monoclinic HfO2 in P21/c, S on O's site next to Ti on Hf's site, charge -2, spin 1, on the O site with 3 Hf at a mean 2.08 Å, about C1 symmetry, nucleus: Hf with 6 O at 2.05 to 2.32 Å and 1 S at 2.36 Å, 4.42 Å from the atom with the most spin
functional: PBEsol on HSE06 geometries
Voronoi atomic spin population ρ: 0.024 electrons